{"formula": "Bi4Nb10O36TcW", "sg": "P-1", "xc": "r²SCAN", "volume [Å³ per atom]": 12.8}
{"formula": "La2O7Po2", "sg": "Fd-3m", "xc": "r2SCAN+rVV10", "volume [Å³ per atom]": 15.8}
{"formula": "Mg16TeSe12S3", "sg": "P63/mmc", "xc": "r²SCAN", "volume [Å³ per atom]": 20.4}
{"formula": "CCo2Ta4", "sg": "Fd-3m", "xc": "r²SCAN", "volume [Å³ per atom]": 14.0}
{"formula": "CuNa3O2", "sg": "Ibam", "xc": "r²SCAN", "volume [Å³ per atom]": 13.4}
{"formula": "P7Pd9Sr2Y3", "sg": "P-6", "xc": "r2SCAN+rVV10", "volume [Å³ per atom]": 17.4}
{"formula": "Se4Te2W3", "sg": "C2/m", "xc": "r²SCAN", "volume [Å³ per atom]": 24.8}
{"formula": "Ir2Ru", "sg": "P6_3/mmc", "xc": "r²SCAN", "volume [Å³ per atom]": 14.0}